Calculated properties

LDA run on SrCaTa2O6 (I-42m), -1.5% biaxial strain in the (110) plane finished: N(E) within ~0.2 eV of E_F = 0.249 states/eV per atom
PBEsol run on TiO₂ (P4₂/mnm), same cell size and shape as SnO₂ finished: G_Hill = 74.23 GPa, Hill-averaged Young's modulus = 173.9 GPa, single-crystal elastic constant C11 = 135.1 GPa, single-crystal elastic constant C12 = 23.05 GPa, single-crystal elastic constant C13 = 80.81 GPa [lab value: unstrained TiO2 (rutile, P42/mnm): shear modulus 111 GPa, Young's modulus 282 GPa (polycrystal, 298 K), C11 273 GPa (single crystal, 293 K), C12 176 GPa (single crystal, 293 K), C13 149.6 GPa (single crystal, 298 K, adiabatic)]
MACE-MPA-0 (machine-learned potential) run on Hf3CN2 (I4/mmm) finished: G_Hill = 172.6 GPa, Hill-averaged Young's modulus = 432.3 GPa, single-crystal elastic constant C11 = 520.4 GPa, single-crystal elastic constant C12 = 191.5 GPa, single-crystal elastic constant C13 = 164.5 GPa, single-crystal elastic constant C33 = 535.3 GPa
PET-OMAD-S+D3(BJ) (machine-learned potential) run on TiSnS₄ (P3m1) (remark: without LO-TO splitting) finished: maximum zone-center phonon frequency (no LO-TO splitting) = 375 cm-1
CHGNet 0.3.0 (machine-learned potential) run on Ge₃Si₅ (Amm2) finished: minimum optical phonon frequency ω_min at the Γ point (imaginary modes negative) = 48.51 cm-1
HSE06@PBE run on WMoO₆, nanosheet, +2.4% uniaxial strain along the shortest lattice vector, other dimensions fixed finished: theoretical min. direct gap = 3.719 eV
r2SCAN+D3(BJ) run on ZrSnSSe3 (P3m1) finished: conduction-band effective mass = 0.44 m_0
PBE run on Ag₃BSe₃ (R3̄c) finished: E_f = -0.05 eV/atom